Task: estimate the PET-MAD-S 1.6 (machine-learned potential) result for Pd4Ag2ZnHg (P4/mmm).
Answer: arithmetic mean of the Voigt and Reuss shear moduli 35.71 GPa, Young's modulus E in the Hill approximation 97.78 GPa, elastic stiffness coefficient c11 162.9 GPa, elastic stiffness coefficient c12 85.58 GPa, elastic stiffness coefficient c13 119.8 GPa and elastic stiffness coefficient c33 147.9 GPa